Calculated properties

Formula, Case, Functional, Kinetic energy of the fragment of 1 Al and 1 Cl along the normal (at 16.35 fs) [eV], Kinetic energy of the fragment of 1 Al and 1 Cl along the normal (at 33.79 fs) [eV], Kinetic energy of the fragment of 1 Al and 1 Cl along the normal (at 52.54 fs) [eV], Kinetic energy of the fragment of 1 Al and 1 Cl along the normal (at 76.33 fs) [eV], Kinetic energy of the fragment of 1 Al and 1 Cl along the normal (at 100.95 fs) [eV], Kinetic energy of the fragment of 1 Al and 1 Cl along the normal (at 132.11 fs) [eV]
clean Al(111) surface after addition of 7.3 Cl/nm², "recoil ejection of AlCl from the surface, kick along the outward normal to the group fragment of 1 Al and 1 Cl as a whole with ligands that it shared with its neighbours, which has 8 Al-Al and 1 Cl-Al bonds to the surface and whose Al lies 5.72 Å below the highest atom, 0.83 nm² cell at 0 K, one trajectory after a recoil of 3.503 eV", r2SCAN molecular dynamics, 3.05, 2.46, 1.97, 1.43, 1.00, 0.65